{"compound": "Fe2Al9", "space_group": "P2_1/c, No. 14", "method": "r2SCAN", "magnetisation [T]": 0.062, "spin polarisation at Fermi level [%]": -18}